Simulation summary

Ba2BiPO6 (Fm-3m) by DFT (r2SCAN) (remark: doubtful) => orientationally averaged effective hole mass (harmonic average) 1.143 m_e
tin(IV) bromide (C2/c, No. 15), external pressure of 8 GPa by r²SCAN+D3(BJ) => orientationally averaged effective hole mass (harmonic average) 0.658 m_e
EuLiTeF (P4/nmm, No. 129) by hybrid DFT (HSE06) => largest local magnetic moment (spin contribution) 6.882 μB
Ag5F4I (I4/m) by DFT (r2SCAN) => absorption edge at α = 10 μm⁻¹ 2.849 eV, reflectance at 589 nm 17.71 %, real refractive index (589 nm) 2.449, optical extinction coefficient at a wavelength of 589 nm 0.091, real refractive index (193 nm) 1.554, optical extinction coefficient at a wavelength of 193 nm 0.887
Ag$_5$Cu$_2$Au (Amm2, No. 38) by MACE-MPA-0 (machine-learned potential) => v$_t$ (polycrystal) 1.542 km/s, Debye characteristic temperature from elastic data 202.8 K
hexalithium uranate (R-3m, No. 166), +3% (0001) biaxial strain, out-of-plane dimension fixed by hybrid DFT (HSE06) (remark: doubtful) => orientationally averaged effective hole mass (harmonic average) 2.660 m_e
Ag$_2$CuPbSe$_4$ (I-4, No. 82) by SevenNet-l3i5 (machine-learned potential) => elastic stiffness c44 11.86 GPa, isotropic Poisson ratio (VRH) 0.408, v$_L$ (polycrystal) 3.040 km/s, v$_t$ (polycrystal) 1.199 km/s, Debye characteristic temperature from elastic data 134.6 K
La2Sc4Bi2S (Cm) by r²SCAN+D3(BJ) => DOS near E$_F$ (about ±0.2 eV) 0.901 states/eV per atom